At the LAK on r2SCAN geometries level, an O atom (bonded to 2 In and 1 Ga; 3.24 Å from the defect) at an O vacancy (charge 0; the missing O was bonded to 3 In; nearest metals In at 1.7 Å, In at 2.0 Å, In at 2.3 Å, Ga at 3.0 Å and Ga at 3.5 Å) in non-crystalline In–Ga–Zn oxide with [In]:[Ga]:[Zn] = 3:2:1 (remark: such values missed their lab check; a learned potential made the glass) shows a ¹⁷O quadrupole coupling C_Q (eQV_zz/h) of 5.55 MHz. At the r2SCAN level, an O atom (bonded to 1 In and 2 Ga; 3.82 Å from the defect) at interstitial H (charge +1; as a hydroxyl; nearest metals Ga at 2.3 Å, Ga at 2.5 Å, Ga at 2.6 Å, Ga at 3.0 Å and Ga at 3.2 Å) in indium gallium oxide (amorphous, 1 In per 5 Ga) (remark: such values missed their lab check; a learned potential made the glass) shows a ¹⁷O quadrupole coupling C_Q (eQV_zz/h) of 5.00 MHz and a quadrupolar asymmetry of 0.53. According to r2SCAN, an O atom (bonded to 2 Ga and 1 Zn; 2.65 Å from the defect) at interstitial H (charge -1; as a hydroxyl; nearest metals Zn at 2.2 Å, Zn at 2.5 Å, Ga at 2.5 Å, Ga at 2.7 Å and Ga at 2.7 Å) in gallium zinc oxide (amorphous, 2 Ga per 1 Zn) (remark: such values missed their lab check; a learned potential made the glass; the structure isn't a minimum in HSE06; metals trap two of the electrons; includes a lasting rearrangement of the glass) has a ¹⁷O quadrupole coupling C_Q (eQV_zz/h) of 4.46 MHz and a quadrupolar asymmetry of 0.70. According to LAK on r2SCAN geometries, an O atom (bonded to 1 Ga and 3 Zn; 2.94 Å from the defect) at an O vacancy (charge +2; the missing O was bonded to 1 Ga and 3 Zn; nearest metals Zn at 2.2 Å, Zn at 2.4 Å, Zn at 2.8 Å, Ga at 2.9 Å and Ga at 3.1 Å) in gallium zinc oxide (amorphous, 1 Ga per 5 Zn) (remark: such values missed their lab check; a learned potential made the glass; includes a lasting rearrangement of the glass) has a ¹⁷O quadrupole coupling C_Q (eQV_zz/h) of 1.99 MHz.